Simulation summary

Hf on Ru's site in amorphous Ru72B28, mean over sites by PBEsol on r2SCAN geometries (remark: not checked against measurements; a learned potential made the glass; only 1 site gave a value; sites were chosen for an easy hop of the host's atom) => migration energy for exchange with a neighbouring Ru vacancy 0.41 eV
Ga at an Ru site in a-Ru₈₀P₂₀, sample mean, one value per site by PBEsol on r2SCAN geometries (remark: not checked against measurements; a learned potential made the glass; some hops end in hardly any well; sites were chosen for an easy hop of the host's atom) => migration energy for exchange with a neighbouring Ru vacancy 0.34 eV